First-principles data

Formula, Symmetry, Case, Functional, Remark, Result, experiment
CdPt₃O₆, Cmmm, -, DFT-r2SCAN, -, bulk modulus 220 GPa, -
BaMg₂WN₄, P3₁21, temperature: 300, Boltzmann equation in r2SCAN, -, "mean lattice thermal conductivity at 300 K by the Boltzmann equation in r2SCAN 7.94 W/(m K); lattice thermal conductivity in its worst direction at 300 K by the Boltzmann equation in r2SCAN 7.84 W/(m K); ratio of the best direction's lattice thermal conductivity to the worst's at 300 K by the Boltzmann equation in r2SCAN 1.04; mean width of the phonons, as a share of their frequency, in r2SCAN at 300 K 1.2 %; share of the lattice thermal conductivity that is tunnelling between modes at 300 K by the Boltzmann equation in r2SCAN 3.69 %", -
Cs₃AgZnGaSb₃, P6̄, -, r2SCAN+rVV10, -, energy of formation -0.47 eV/atom, -
SbOF(210) slab, P2₁/c, -, r2SCAN+rVV10, -, surface energy 0.27 J/m2, -
AgZnSb, P-43m, -, DFT-r2SCAN, -, net moment 0.00 μB/atom, -
Ca5Al6, Cmmm, -, r2SCAN+rVV10, -, net moment 0.00 μB/atom, -
olivine-type LiNiAsO₄(101) slab, -, -, r2SCAN+U, -, ionization energy 5.88 eV, -
Cs₂Ni₂W₃O₁₂, P2₁3, temperature: 300, r2SCAN+U, -, share of the heat-carrying phonons' scattering that is by four-phonon collisions at 300 K by the Boltzmann equation in r2SCAN+U 26.4 %; free path beyond which half of the heat is carried at 300 K by the Boltzmann equation in r2SCAN+U 17.4 nm, -
ScTi₂B₂N₂, R3̄m, spin-orbit: if heavy, DFT-r2SCAN, -, "resistivity at 300 K of a square wire 8 nm wide in r2SCAN, with any correction for spin-orbit coupling 26.6 μΩ cm", -
KPb4LaSe6, I41/amd, "temperature: 600, bands: hse06, doping: 19", "Boltzmann transport at a constant relaxation time (r2SCAN's bands fitted to HSE06's, with spin-orbit coupling)", -, Seebeck coefficient with 10¹⁹ holes per cm³ at 600 K from the bands alone 360 μV/K; conductivity mass with 10¹⁹ holes per cm³ at 600 K 0.37 mₑ; complexity factor with 10¹⁹ holes per cm³ at 600 K 3.2; peak power factor with holes at 600 K for 10 fs 22.5 μW/(cm K²); peak power factor with holes at 600 K for 10 fs along the best axis 33.5 μW/(cm K²); ratio of the best axis's peak power factor with holes at 600 K to the worst axis's at that doping 63.0, -
Li3Pd2CuH9, P-3m1, -, anisotropic Eliashberg theory in PBEsol, -, superconducting temperature by anisotropic Eliashberg theory 10.0 K, -
LaMg12, I4/mmm, (101) surface, DFT-r2SCAN, -, surface energy 0.81 J/m2, -
Sr₃PbS₄, I4/mmm, -, a fit to the RPA's screening (on r2SCAN's bands), -, inverse range of the screening 1.22 Å⁻¹, -
columbite-type NiV₂O₆, -, -, r2SCAN+U, the magnetic order is undecided, largest atomic moment 1.67 μB; magnetisation 0.26 T; lead of parallel spins over the best other order 0.2 meV per magnetic atom, -
Rb₂TeO₃(112̄2) slab, P3̄, -, DFT-r2SCAN, perhaps lowered by a distortion, surface energy 0.26 J/m2, -
NbBe₂C₂, P3̄m1, spin-orbit: if heavy, DFT-r2SCAN, -, "logarithmic mean energy of the phonons that couple in r2SCAN, with any correction for spin-orbit coupling 29.4 meV; London penetration depth without defects in r2SCAN, with any correction for spin-orbit coupling 45 nm; coherence length without defects in r2SCAN, with any correction for spin-orbit coupling 103 nm; spread of the superconducting gap over the Fermi surface in r2SCAN, with any correction for spin-orbit coupling 48 %; product of λ and the phonons' mean square energy in r2SCAN, with any correction for spin-orbit coupling 1261 meV²", -
La₃NiIr₂P₃, I4₁md, -, revTPSS, -, density 8.92 g/cm³; states at Fermi level 0.42 per eV per atom, -
KHo2CuO4, P-3m1, -, DFT-r2SCAN, -, energy of formation -2.84 eV/atom, -
Hf3C2N, Immm, -, DFT-r2SCAN, -, shear modulus 207 GPa; Young's modulus 491 GPa, -
ZnWO4, P-1, -, r2SCAN+U, -, energy of formation -2.06 eV/atom, ZnWO4 (P2/c): formation enthalpy -293 kcal/mol (298 K)
CH₃NH₃Na₂InSi(BF₄)₂F₆, R3m, gap: G0W0, "the Bethe-Salpeter equation (on r2SCAN's bands, from G0W0's gap)", -, computed photon energy of the first bright exciton (counted from G0W0's gap) 6.98 eV, -
Cs2Rb2Ag2In5GaTe12, C2/c, temperature: 300, DFT-r2SCAN, -, lattice thermal conductivity along c at 300 K by the Boltzmann equation in r2SCAN 0.18 W/(m K), -
GaAs₃, R3m, -, r2SCAN+rVV10, -, net moment 0.00 μB/atom, -
ScHf₄Ir₃Pt₂Sn₂Bi₂Te, Imm2, "gap: HSE06, wavelength: 365, period: 100, width: 30, height: 135", "Meep, on r2SCAN with the gap of HSE06", -, wire-grid extinction ratio at 365 nm 58.8 dB; wire-grid transmittance at 365 nm 61 %, -
BaSrTh2V4O12, Pm, -, r2SCAN+U, -, shear modulus 79 GPa; Young's modulus 205 GPa, -
Zr₂InC MAX phase, -, spin-orbit: if heavy, DFT-r2SCAN, -, "phonon-limited resistivity at 300 K along the best direction in r2SCAN, with any correction for spin-orbit coupling 11.05 μΩ cm; ratio of the highest to the lowest resistivity by direction in r2SCAN, with any correction for spin-orbit coupling 5.70; phonon-limited resistivity at 77 K by Ziman's formula in r2SCAN, with any correction for spin-orbit coupling 2.02 μΩ cm; rise of the phonon-limited resistivity with temperature at 300 K in r2SCAN, with any correction for spin-orbit coupling 0.393 % per K; Drude lifetime of the electrons at 300 K in r2SCAN, with any correction for spin-orbit coupling 21.8 fs; plasma energy in r2SCAN, with any correction for spin-orbit coupling 3.83 eV", -
SrCa6Pd3O12, P2/c, (010) surface, DFT-r2SCAN, -, surface energy 1.06 J/m2, -
Sr₄CdMn₂O₉, P321, temperature: 300, "Boltzmann equation in PET-OMat, on a structure that the potential relaxed and DFT didn't", -, "mean lattice thermal conductivity at 300 K by the Boltzmann equation in a learned potential 2.13 W/(m K); lattice thermal conductivity in its best direction at 300 K by the Boltzmann equation in a learned potential 3.28 W/(m K); lattice thermal conductivity in its worst direction at 300 K by the Boltzmann equation in a learned potential 1.56 W/(m K); ratio of the best direction's lattice thermal conductivity to the worst's at 300 K by the Boltzmann equation in a learned potential 2.11; mean lattice thermal conductivity with one isotope of each element at 300 K by the Boltzmann equation in a learned potential 2.14 W/(m K); mean width of the phonons, as a share of their frequency, at 300 K by the Boltzmann equation in a learned potential 3.09 %", -
AuBS₂(211) slab, I4̄2d, -, DFT-r2SCAN, -, surface energy 0.13 J/m2, -
CdAlSbTe, R3m, temperature: 300, Boltzmann equation in r2SCAN, -, "mean lattice thermal conductivity in r2SCAN at 300 K 8.8 W/(m K); lattice thermal conductivity in its worst direction at 300 K by the Boltzmann equation in r2SCAN 7.29 W/(m K); ratio of the best direction's lattice thermal conductivity to the worst's at 300 K by the Boltzmann equation in r2SCAN 1.31; mean width of the phonons, as a share of their frequency, at 300 K by the Boltzmann equation in r2SCAN 0.88 %; share of the lattice thermal conductivity that is tunnelling between modes at 300 K by the Boltzmann equation in r2SCAN 0.42 %", -
AgHg₃(101̄0) slab, P6̄m2, -, DFT-r2SCAN, -, surface energy 0.25 J/m2, -
NaZn2ScO4, R-3m, temperature: 300, "Boltzmann equation in PET-MAD, on a structure that the potential relaxed and DFT didn't", -, "mean lattice thermal conductivity at 300 K by the Boltzmann equation in a learned potential 12.59 W/(m K); lattice thermal conductivity in its best direction at 300 K by the Boltzmann equation in a learned potential 17.02 W/(m K); lattice thermal conductivity in its worst direction at 300 K by the Boltzmann equation in a learned potential 3.72 W/(m K); ratio of the best direction's lattice thermal conductivity to the worst's at 300 K by the Boltzmann equation in a learned potential 4.58; mean lattice thermal conductivity with one isotope of each element at 300 K by the Boltzmann equation in a learned potential 12.92 W/(m K); mean width of the phonons, as a share of their frequency, at 300 K by the Boltzmann equation in a learned potential 1.94 %", -